## platinum dialuminide (Fm-3m), fluorite-type structure, under a constant hydrostatic tension of 2 GPa, in tension along [111], other stresses relaxed, stress and strain counted from the hydrostatic state
DFT (r2SCAN) results
deformation enthalpy at 1% elongation: 0.7 meV/atom
deformation enthalpy at 2.5% elongation: 4.3 meV/atom
deformation enthalpy at 5% elongation: 16.4 meV/atom
deformation enthalpy at 7.5% elongation: 35.6 meV/atom
deformation enthalpy at 10% elongation: 60.4 meV/atom
deformation enthalpy at 12.5% elongation: 89.4 meV/atom

## gallium antimonide (F-43m), under a constant hydrostatic pressure of 4 GPa, in tension along [100], other stresses relaxed, stress and strain counted from the hydrostatic state
DFT (r2SCAN) results
deformation enthalpy at 15% elongation: 134.7 meV/atom
deformation enthalpy at 17.5% elongation: 181.5 meV/atom
deformation enthalpy at 20% elongation: 233.2 meV/atom
deformation enthalpy at 22.5% elongation: 288.1 meV/atom
deformation enthalpy at 25% elongation: 345.3 meV/atom
deformation enthalpy at 26.5% elongation: 380.0 meV/atom